Computed values

ordered Cs₀.₂₅Rb₀.₂₅K₀.₅CdAs (C2/m) / BEEF-vdW (remark: without LO-TO splitting) / highest zone-center phonon frequency 179 cm⁻¹
InAl₅As₄P₂ (P3m1) / PET-OMAD-S (machine-learned potential) (remark: without LO-TO splitting) / highest zone-center phonon frequency 432 cm⁻¹
ordered Rb₀.₅K₀.₅F (Fm-3m) / HSE06 (remark: without LO-TO splitting) / highest zone-center phonon frequency 187 cm⁻¹
TiGe₂ (P6₂22) / r2SCAN (remark: without LO-TO splitting) / highest zone-center phonon frequency 277 cm⁻¹
As₂Se₃ (P-3m1), at 2 GPa / r²SCAN+D3(BJ) (remark: without LO-TO splitting) / highest zone-center phonon frequency 268 cm⁻¹
Cs2KRbPt2C4 (Cm), -2% biaxial strain in the (010) plane / r2SCAN (remark: without LO-TO splitting) / highest zone-center phonon frequency 1908 cm⁻¹
SrLaAg₂Sn₂ (P-3m1) / r2SCAN (remark: without LO-TO splitting) / highest zone-center phonon frequency 156 cm⁻¹
Y2AgSi (Amm2) / HSE06 (remark: without LO-TO splitting) / highest zone-center phonon frequency 257 cm⁻¹